We ran rev-vdW-DF2 on Sb4SSe3Te2 (P1) and found that its a is 4.120 Å, its b lattice parameter is 7.134 Å and its c-axis lattice parameter is 9.939 Å.
When the (10-10) facet of NiCu2Al3 (P-3m1) (thickness t = 7.1 Å) is calculated with revPBE (remark: doubtful: it includes the strain energy of another functional's geometry), the E_surf is 1.2 J m-2.
When a neutral titanium vacancy in TiNi5 (F-43m) (24-atom supercell, Ni-rich conditions) is calculated with WC (remark: doubtful: it includes the strain energy of another functional's geometry), the energy of formation is 4.0 eV.
When magnesium orthotellurate (R-3) is calculated with GGA-PBEsol, the calculated largest eigenvalue gap in the neighborhood of the Fermi level is 3.101 eV and the calculated HOMO-LUMO energy gap ΔEHL is 3.101 eV.
We ran GGA-PBE on a niobium-for-zirconium substitution (site 2 of 2) in HfZr3O8 (Amm2) (1 out of 6) and found that its a is 3.612 Å, its b lattice parameter is 7.220 Å, its c-axis lattice parameter is 10.47 Å, its average bond length at the dopant site (4 nearest neighbors) is 2.007 Å and its volumetric strain based on volume per atom is -0.797 %.
When a neutral Hf vacancy (site 2 of 2) in Hf3TiC4 (R-3m) (32-atom cell) is calculated with GGA-PBE, the D(E) averaged from about 0.4 eV below to about 0.4 eV above EF is 0.301 states/eV per atom.
We ran LAK on a neutral germanium vacancy in GeSi7 (Pm) (32-atom supercell, Ge-rich conditions) (remark: doubtful: it includes the strain energy of another functional's geometry) and found that its energy of formation is 4.1 eV.
We ran GGA-PBEsol on a neutral S vacancy in CaSO4 (P6222) (36-atom cell, from the pure elements) and found that its energy of formation is 9.3 eV.
We ran PET-OMAD-S+D3(BJ) (machine-learned potential) on ScBiSb2Te6 (Pm) and found that its volume per atom is 30 Å^3/atom.
We ran GGA-PBE on the (110) facet of calcium hydride fluoride (F-43m) (thickness t = 5.8 Å) and found that its electron affinity (EA) is 1.0 eV.
When a neutral F vacancy in α-AlF3 (R-3c) (32-atom cell) is calculated with GGA-PBEsol, the net magnetic moment of the simulation cell (spin only) is 1 μ_B and the highest spin moment of any atom is 0.077 μ_B.
When a neutral N interstitial in φ-AgIn2 (I4/mcm) (24-atom cell, Ag-rich) is calculated with DFT-LDA (remark: doubtful: it includes the strain energy of another functional's geometry), the energy of formation is 1.0 eV.